DFT results

Crystal; Symmetry; Method; Cell volume per atom [A^3/atom]
RuIrCu2Zn4; P4/mmm; DFT (r2SCAN); 13.0